[DFT (LDA)] GeSiS2Se2 (space group P1), P1 order with 58% unlike pairs: configurational energy relative to the ordered C2 structure containing 67% unlike pairs = 1.128 meV atom⁻¹
[PET-OMAD-S+D3(BJ) (machine-learned potential)] SeS2 (space group C2), C2 order with 33% unlike pairs (remark: doubtful: it relaxed to a cell whose proportions differ from the given one's by over 8%): configurational energy relative to the ordered C2 structure containing 67% unlike pairs = -11.70 meV atom⁻¹